According to r²SCAN with HSE06 band edges, substitutional phosphorus on the oxygen site (P_O) in trigonal LiNbO3 (remark: an unsure finite-size correction; the host's gap is unsure; this method missed its lab check) has a charge-state transition level (5+/3+) referenced to the VBM of 3.02 eV and a charge-state transition level (5+/3+) under the CBM of 2.01 eV.
At the HSE06 (partly with r²SCAN force constants) + T-matrix and Boltzmann transport level, substitutional tantalum on the tin site (Ta_Sn) in rutile SnO2 [P42/mnm, tetragonal] (1×10²⁰ cm⁻³ of defects in the +1 charge state, neglecting phonon-carrier scattering) (remark: the same calculation in r2SCAN missed its lab check on dopants that give free carriers; the defect's scattering is probably a little low) shows an average defect scattering rate of 1.5 THz phonons from the force-constant difference alone of 0.25 ns⁻¹, an average defect scattering rate of 2 THz phonons from the force-constant difference alone of 1.1 ns⁻¹, an average defect scattering rate of 3 THz phonons from the force-constant difference alone of 48 ns⁻¹, an average defect scattering rate of 4 THz phonons from the force-constant difference alone of 31 ns⁻¹, an average defect scattering rate of 6 THz phonons from the force-constant difference alone of 20 ns⁻¹ and an average defect scattering rate of 8 THz phonons from the force-constant difference alone of 58 ns⁻¹.